Simulation summary

## Sc2InAlN4 in Cm
r2SCAN results
computed lowest direct bandgap: 1.962 eV

## Al4PAs3 in Amm2
GFN1-xTB (tight binding) results
volume per atom: 21.5 A^3/atom

## CdCl2 (cadmium dichloride), two-dimensional crystal, biaxial strain ε∥ = +1.6%
PBE results
computed VBM–CBM gap: 3.85 eV

## CsLiH4SO5 in Cm, +3% equibiaxial strain in (001), other strain components zero
PBE results
remark: doubtful
hole effective mass mh* harmonically averaged over directions: 3.583 m_e

## Rb12IClBr10 in C2/m, at 1.5 GPa
PBEsol results
electron effective mass: 0.30 m_e

## Au2Ga2Se3Te in P3m1
PBE+D3(BJ) results
electronic density of states near the Fermi level (within about 0.2 eV): 0.651 states/eV per atom

## In3Al in I4/mmm
PBEsol results
electronic density of states near the Fermi level (within about 0.2 eV): 0.406 states/eV per atom
average band velocity magnitude at EF: 12.25 10⁵ m/s

## Si in C2/m
modified Tersoff (force field) results
elastic Debye temperature θD: 469.8 K
measured: Si (phase not stated): Debye temperature = 647 K (elastic-limit (low-temperature) value, semiconducting phase)

## Ge2As2Te5 in P-3m1, -3.6% equibiaxial strain in (0001), other strain components zero
rev-vdW-DF2 results
mean distance to the closest neighbouring atom: 2.861 angstrom
minimum first-shell distance around Te: 2.813 angstrom
distance from Te to its farthest first-shell neighbor: 2.970 angstrom

## Li2SnWTe6 in R3
PBEsol results
electronic density of states near the Fermi level (within about 0.2 eV): 0.492 states/eV per atom

## TaW4Ti3 in Cmmm
PBE results
volume per atom: 16.6 A^3/atom

## HfTiVN3 in P3m1
PW91 results
electronic density of states near the Fermi level (within about 0.4 eV): 0.535 states/eV per atom